First-principles data

Calculations on K3Ce3MnS8 in R-3m with r2SCAN+rVV10 yield a K 3p orbital occupancy per atom of 6.0, an occupied K 3p band center relative to the Fermi level of -13.80 eV, a Ce 5d orbital occupancy per atom of 2.0, a Ce 4f orbital occupancy per atom of 1.0, an occupied Ce 4f band center relative to the Fermi level of -1.18 eV and a Mn 3d orbital occupancy per atom of 5.3.